| formula | space group | theory | result |
|---|---|---|---|
| B1 VC | - | r²SCAN | unscreened Drude plasma energy 6.29 eV; position of the lowest plasmon resonance 12.75 eV; solar-weighted absorptance of an optically thick sample 43 %; daylight transmittance of a 10 nm film 14 %; average interband contribution to Im(ε) in the 800–2500 nm range 9.1 |
| intermetallic V5W3 | No. 65 | r²SCAN | unscreened Drude plasma energy 6.94 eV; minimum unscreened ħω_p over polarizations 6.78 eV; position of the lowest plasmon resonance 11.12 eV; localised surface plasmon Q factor (−ε1/ε2) for 633 nm light 0.01; solar-weighted absorptance of an optically thick sample 36 %; daylight transmittance of a 10 nm film 18 % |